Calculated properties

An In atom (bonded to 6 O; 3.26 Å from the defect) at interstitial H (charge -1; as a hydroxyl; nearest metals Ga at 2.5 Å, Ga at 2.6 Å, In at 2.7 Å, In at 3.2 Å and Ga at 3.2 Å) in amorphous In-Ga-O with In:Ga = 1:2 was studied in r²SCAN (remark: not checked against measurements; a learned potential made the glass; metals trap two of the electrons, and in HSE06 such forms are almost never as stable as charge +1; without the cell's charged background, about 0.2 eV higher per unit of positive charge; with the core hole its sign may differ), where its initial-state In 1s binding-energy shift (relative to its element's mean in the defect-free film) equals -0.69 eV and its initial-state In 1s binding-energy shift (relative to the same atom without the defect) equals 0.01 eV.
Within r²SCAN, an In atom (with a share of the trapped electrons; neighbours O at 2.11, 2.13, 2.16 and 2.40 Å; nearest metal In at 2.86 Å; 1.75 Å from the defect) at an O vacancy with one H 3.2 Å away (charge -1; as H on metal; the missing O was bonded to 4 In; the metals nearest to the vacant site are In at 1.8 Å, In at 1.8 Å, In at 2.4 Å, In at 3.8 Å and In at 3.8 Å) in amorphous In-Ga-O with In:Ga = 3:1 (remark: not checked against measurements; a learned potential made the glass; metals trap two of the electrons, and in HSE06 such forms are almost never as stable as charge +1; without the cell's charged background, about 0.2 eV higher per unit of positive charge; with the core hole its sign may differ) is found to have an initial-state In 1s binding-energy shift (relative to its element's mean in the defect-free film) of -0.16 eV and an initial-state In 1s binding-energy shift (relative to the same atom without the defect) of 0.43 eV.
An In atom (bonded to 5 O; 3.83 Å from the defect) at interstitial H (charge -1; as H on metal; nearest metals Ga at 1.5 Å, In at 2.3 Å, Ga at 3.4 Å, Ga at 3.7 Å and Zn at 3.8 Å) in amorphous In-Ga-Zn-O (In:Ga:Zn = 3:2:1) was studied in r²SCAN (remark: not checked against measurements; a learned potential made the glass; usually not the lowest form at this charge; includes a lasting rearrangement of the glass; without the cell's charged background, about 0.2 eV higher per unit of positive charge; with the core hole its sign may differ), where its initial-state In 1s binding-energy shift (relative to its element's mean in the defect-free film) equals 0.15 eV and its initial-state In 1s binding-energy shift (relative to the same atom without the defect) equals -0.09 eV.
Within r²SCAN, an In atom (with a share of the trapped electrons; neighbours O at 2.14, 2.15, 2.23 and 2.41 Å; nearest metal In at 2.85 Å; 4.0 Å from the defect) at interstitial H (charge -1; as a hydroxyl; nearest metals Zn at 2.3 Å, In at 2.5 Å, Zn at 2.5 Å, In at 2.7 Å and In at 3.0 Å) in amorphous In-Ga-Zn-O (In:Ga:Zn = 3:1:1) (remark: not checked against measurements; a learned potential made the glass; metals trap two of the electrons, and in HSE06 such forms are almost never as stable as charge +1; without the cell's charged background, about 0.2 eV higher per unit of positive charge; with the core hole its sign may differ) is found to have an initial-state In 1s binding-energy shift (relative to its element's mean in the defect-free film) of 0.10 eV and an initial-state In 1s binding-energy shift (relative to the same atom without the defect) of -0.04 eV.
Within r²SCAN, an In atom (bonded to 6 O; 3.13 Å from the defect) at interstitial H (charge -1; as a hydroxyl; nearest metals In at 2.5 Å, Ga at 2.7 Å, In at 2.8 Å, In at 2.8 Å and Ga at 2.9 Å) in amorphous In-Ga oxide (In:Ga = 2:1) (remark: not checked against measurements; a learned potential made the glass; it may ionize in a larger cell; metals trap two of the electrons, and in HSE06 such forms are almost never as stable as charge +1; includes a lasting rearrangement of the glass; without the cell's charged background, about 0.2 eV higher per unit of positive charge; with the core hole its sign may differ) is found to have an initial-state In 1s binding-energy shift (relative to its element's mean in the defect-free film) of -0.71 eV and an initial-state In 1s binding-energy shift (relative to the same atom without the defect) of -0.32 eV.
Within r²SCAN, an In atom (with a share of the trapped electrons; neighbours O at 2.13, 2.19, 2.30, 2.35 and 2.58 Å; nearest metal In at 3.20 Å; 2.01 Å from the defect) at an O vacancy (charge 0; the missing O was bonded to 4 In; nearest metals In at 1.8 Å, In at 2.0 Å, In at 2.4 Å, In at 2.7 Å and In at 3.9 Å) in amorphous In-Ga-Zn-O (In:Ga:Zn = 10:1:1) (remark: not checked against measurements; a learned potential made the glass; with the core hole its sign may differ) is found to have an initial-state In 1s binding-energy shift (relative to its element's mean in the defect-free film) of 0.61 eV and an initial-state In 1s binding-energy shift (relative to the same atom without the defect) of 0.37 eV.
Within r²SCAN, an In atom (bonded to 5 O; 3.93 Å from the defect) at interstitial H (charge -1; as a hydroxyl; nearest metals Ga at 2.4 Å, Ga at 2.5 Å, In at 2.6 Å, Ga at 2.8 Å and In at 3.2 Å) in amorphous In-Ga-Zn-O (In:Ga:Zn = 2:3:1) (remark: not checked against measurements; a learned potential made the glass; the structure isn't a minimum in HSE06; metals trap two of the electrons, and in HSE06 such forms are almost never as stable as charge +1; without the cell's charged background, about 0.2 eV higher per unit of positive charge; with the core hole its sign may differ) is found to have an initial-state In 1s binding-energy shift (relative to its element's mean in the defect-free film) of 0.26 eV and an initial-state In 1s binding-energy shift (relative to the same atom without the defect) of 0.01 eV.
Within r²SCAN, an In atom (neighbours O at 2.11, 2.15, 2.17, 2.28 and 2.31 Å; H at 1.77 Å; nearest metal Ga at 3.04 Å; 1.77 Å from the defect) at interstitial H (charge -1; as H on metal; nearest metals In at 1.8 Å, In at 2.1 Å, Ga at 2.7 Å, In at 3.2 Å and Ga at 3.4 Å) in amorphous In-Ga-O with In:Ga = 1:1 (remark: not checked against measurements; a learned potential made the glass; usually not the lowest form at this charge; includes a lasting rearrangement of the glass; without the cell's charged background, about 0.2 eV higher per unit of positive charge; with the core hole its sign may differ) is found to have an initial-state In 1s binding-energy shift (relative to its element's mean in the defect-free film) of -0.28 eV and an initial-state In 1s binding-energy shift (relative to the same atom without the defect) of -0.20 eV.
An In atom (bonded to 6 O; 3.99 Å from the defect) at an O vacancy (charge 0; the missing O was bonded to 3 In and 1 Zn; nearest metals Zn at 1.6 Å, In at 2.1 Å, In at 2.3 Å, In at 2.8 Å and In at 2.9 Å) in amorphous In-Ga-Zn-O (In:Ga:Zn = 5:1:6) was studied in r²SCAN (remark: not checked against measurements; a learned potential made the glass; with the core hole its sign may differ), where its initial-state In 1s binding-energy shift (relative to its element's mean in the defect-free film) equals -0.61 eV and its initial-state In 1s binding-energy shift (relative to the same atom without the defect) equals -0.17 eV.
An In atom (neighbours O at 2.08, 2.10, 2.14 and 2.30 Å; H at 1.88 Å; nearest metal In at 3.29 Å; 1.88 Å from the defect) at an O vacancy holding two H (charge +2; as one H on metal and a hydroxyl; the missing O was bonded to 3 In; nearest metals In at 2.2 Å, In at 2.3 Å, In at 2.4 Å, In at 3.2 Å and In at 3.2 Å) in amorphous In2O3 was studied in r²SCAN (remark: not checked against measurements; a learned potential made the glass; without the cell's charged background, about 0.2 eV higher per unit of positive charge; with the core hole its sign may differ), where its initial-state In 1s binding-energy shift (relative to its element's mean in the defect-free film) equals 0.52 eV and its initial-state In 1s binding-energy shift (relative to the same atom without the defect) equals 0.65 eV.
Within r²SCAN, an In atom (with a share of the trapped electrons; neighbours O at 2.09, 2.14, 2.15 and 2.20 Å; nearest metal In at 2.77 Å; 5.42 Å from the defect) at interstitial H (charge -1; as a hydroxyl; nearest metals Ga at 2.5 Å, Ga at 2.5 Å, In at 2.6 Å, In at 2.7 Å and In at 2.8 Å) in amorphous In-Ga-Zn oxide (In:Ga:Zn = 4:1:1) (remark: not checked against measurements; a learned potential made the glass; the structure isn't a minimum in HSE06; metals trap two of the electrons, and in HSE06 such forms are almost never as stable as charge +1; without the cell's charged background, about 0.2 eV higher per unit of positive charge; with the core hole its sign may differ) is found to have an initial-state In 1s binding-energy shift (relative to its element's mean in the defect-free film) of 0.22 eV and an initial-state In 1s binding-energy shift (relative to the same atom without the defect) of -0.12 eV.
An In atom (bonded to 5 O and 1 H; to 6 O without the defect; 2.26 Å from the defect) at an O vacancy holding two H (charge +2; as one H on metal and a hydroxyl; the missing O was bonded to 4 In; nearest metals In at 2.1 Å, In at 2.3 Å, In at 2.3 Å, In at 2.7 Å and Zn at 3.7 Å) in amorphous In-Zn-O with In:Zn = 2:1 was studied in r²SCAN (remark: not checked against measurements; a learned potential made the glass; without the cell's charged background, about 0.2 eV higher per unit of positive charge; with the core hole its sign may differ), where its initial-state In 1s binding-energy shift (relative to its element's mean in the defect-free film) equals 0.32 eV and its initial-state In 1s binding-energy shift (relative to the same atom without the defect) equals 0.20 eV.
An In atom (with a share of the trapped electrons; neighbours O at 2.11, 2.19, 2.26 and 2.57 Å; nearest metal Zn at 2.57 Å; 1.8 Å from the defect) at an O vacancy holding one H (charge -1; as H on metal; the missing O was bonded to 1 In and 2 Zn; nearest metals Zn at 1.2 Å, In at 1.8 Å, Zn at 2.0 Å, Zn at 3.2 Å and Zn at 3.3 Å) in amorphous In-Ga-Zn oxide (In:Ga:Zn = 2:1:3) was studied in r²SCAN (remark: not checked against measurements; a learned potential made the glass; it may ionize in a larger cell; metals trap two of the electrons, and in HSE06 such forms are almost never as stable as charge +1; without the cell's charged background, about 0.2 eV higher per unit of positive charge; with the core hole its sign may differ), where its initial-state In 1s binding-energy shift (relative to its element's mean in the defect-free film) equals -0.06 eV and its initial-state In 1s binding-energy shift (relative to the same atom without the defect) equals 0.19 eV.
Within r²SCAN, an In atom (with a share of the trapped electrons; neighbours O at 2.14, 2.16, 2.29 and 2.41 Å; nearest metal Ga at 2.66 Å; 1.81 Å from the defect) at an O vacancy (charge 0; the missing O was bonded to 1 In and 2 Ga; nearest metals In at 1.8 Å, Ga at 1.8 Å, Ga at 3.0 Å, Ga at 3.1 Å and Ga at 3.5 Å) in amorphous In-Ga oxide (In:Ga = 1:5) (remark: not checked against measurements; a learned potential made the glass; with the core hole its sign may differ) is found to have an initial-state In 1s binding-energy shift (relative to its element's mean in the defect-free film) of 0.34 eV and an initial-state In 1s binding-energy shift (relative to the same atom without the defect) of 0.19 eV.
Within r²SCAN, an In atom (bonded to 5 O; 3.69 Å from the defect) at interstitial H (charge +1; as a hydroxyl; nearest metals Ga at 2.4 Å, Ga at 2.6 Å, In at 2.8 Å, In at 3.1 Å and Zn at 3.3 Å) in reduced-density amorphous InGaZnO4 (ρ = 5.24 g cm⁻³) (remark: not checked against measurements; a learned potential made the glass; includes a lasting rearrangement of the glass; without the cell's charged background, about 0.2 eV higher per unit of positive charge; with the core hole its sign may differ) is found to have an initial-state In 1s binding-energy shift (relative to its element's mean in the defect-free film) of 0.54 eV and an initial-state In 1s binding-energy shift (relative to the same atom without the defect) of 0.11 eV.
Within r²SCAN, an In atom (bonded to 6 O; 3.91 Å from the defect) at an O vacancy (charge +2; the missing O was bonded to 4 Zn; nearest metals Zn at 1.9 Å, Zn at 2.0 Å, Zn at 2.1 Å, Zn at 2.9 Å and Zn at 3.3 Å) in amorphous In-Zn-O with In:Zn = 1:5 (remark: not checked against measurements; a learned potential made the glass; without the cell's charged background, about 0.2 eV higher per unit of positive charge; with the core hole its sign may differ) is found to have an initial-state In 1s binding-energy shift (relative to its element's mean in the defect-free film) of -0.72 eV and an initial-state In 1s binding-energy shift (relative to the same atom without the defect) of -0.18 eV.
Within r²SCAN, an In atom (with a share of the trapped electrons; neighbours O at 2.16, 2.29, 2.31, 2.32 and 2.43 Å; nearest metal In at 2.92 Å; 1.91 Å from the defect) at an O vacancy holding one H (charge -1; as H on metal; the missing O was bonded to 4 In; nearest metals In at 1.8 Å, In at 1.9 Å, In at 2.1 Å, In at 2.8 Å and Ga at 3.7 Å) in amorphous In-Ga-Zn-O (In:Ga:Zn = 5:1:3) (remark: not checked against measurements; a learned potential made the glass; it may ionize in a larger cell; metals trap two of the electrons, and in HSE06 such forms are almost never as stable as charge +1; without the cell's charged background, about 0.2 eV higher per unit of positive charge; with the core hole its sign may differ) is found to have an initial-state In 1s binding-energy shift (relative to its element's mean in the defect-free film) of 0.26 eV and an initial-state In 1s binding-energy shift (relative to the same atom without the defect) of 0.33 eV.